Simulation summary

TlAgHg2S4 (I-42m, tetragonal); DFT-HSE06; theoretical band gap 0.38 eV
Tl4Ce3S8 (R-3m); DFT-HSE06; theoretical band gap 0.90 eV
Sc3Pt4Zn (P4/mmm, tetragonal); DFT-r2SCAN; theoretical band gap 0.00 eV
AgMg2AlSe4 (I-42m, tetragonal); DFT-HSE06; theoretical band gap 2.91 eV
Li3Tm3ZrSe8 (R-3m, rhombohedral); DFT-HSE06 (remark: 4f levels left out); theoretical band gap 2.00 eV
LiNbSeS (P-3m1, trigonal); DFT-HSE06; theoretical band gap 1.02 eV
K2NdSmS4 (P2/m); DFT-HSE06 (remark: 4f levels left out); theoretical band gap 3.12 eV
SnIr2Te6 (C2/m, monoclinic); DFT-HSE06; theoretical band gap 0.00 eV
La2TaMoN5 (P2_1, monoclinic); DFT-HSE06; theoretical band gap 0.23 eV
C8H9N5O2S (P-1, triclinic); DFT-HSE06; theoretical band gap 4.68 eV
CeNi2Ge2 (I4/mmm); DFT-HSE06; theoretical band gap 0.00 eV [experimental value: band gap 0 eV (a metal, no gap)]
Ba2La3Cr3Ti2O15 (Cmmm, orthorhombic); DFT-HSE06; theoretical band gap 2.89 eV
TiPdAu4 (C2/m); DFT-HSE06; theoretical band gap 0.00 eV
Tl2NbO3F (I4mm); DFT-HSE06; theoretical band gap 2.80 eV
HfPd5Sn (P4/mmm, tetragonal); DFT-HSE06; theoretical band gap 0.00 eV
ordered Hf0.25Zr0.75 (Imm2, orthorhombic); DFT-r2SCAN; theoretical band gap 0.00 eV